Computed values

Mn2MoO4 (Fd-3m) was studied in r²SCAN+U, where its bulk modulus equals 158 GPa.
Within r²SCAN+D4, CuCrF8 (I4/m) is found to have a calculated least direct gap of 0.73 eV.
Within r2SCAN, ZrFe5Ge (P4/nmm) is found to have a volume of 14 Å³ per atom.
Within r²SCAN+rVV10, Au4S (Cmme) is found to have a formation energy of 0.0 eV per atom.
Within r2SCAN, GaGeSi2N5 (Cm) is found to have a calculated band gap of 2.4 eV.
TlBaF5 (C2/c) was studied in r²SCAN+rVV10, where its shear modulus equals 30 GPa and its Young's modulus equals 80 GPa.
Within HSE06, Rb6As2TeSe3S4 (P-1) is found to have a formation energy of -0.9 eV per atom.
Within HSE06, Li3CaAgSeI4 (P3m1) is found to have a calculated least direct gap of 3.61 eV and a calculated band gap with spin-orbit coupling of 3.32 eV.
Rh4SnV3O16 (Pmm2) was studied in r2SCAN, where its formation energy equals -1.7 eV per atom.
Within r2SCAN, NaBa3Sc2InAs2O5 (I-4m2) is found to have a density of 5.45 g/cm³, an energy above competing phases of 11 meV/atom and a cohesive energy of 5.22 eV/atom.
TmMnB4 (Pbam) was studied in r2SCAN, where its density equals 7.88 g/cm³, its energy above competing phases equals -82 meV/atom and its states at Fermi level equals 0.28 per eV per atom.
CoInSn2 (Cmcm) was studied in r2SCAN, where its volume equals 21 Å³ per atom.
Mn3Fe (R-3m) was studied in r2SCAN, where its formation energy equals 0.1 eV per atom.
Within HSE06 without dispersion (on r²SCAN+rVV10's structures), ZnS2 (P6_3/mmc) (scheme: MBD-FI, parts: layers) is found to have an exfoliation energy in HSE06 without a dispersion term of -0.2 meV/Å².
Within r²SCAN+U, ordered Sr3Zr0.5Ti1.5TcO9 (P2_1/c) is found to have a formation energy of -3.2 eV per atom.
LiOH·H2O (C2/m) was studied in HSE06, where its calculated least direct gap equals 6.97 eV.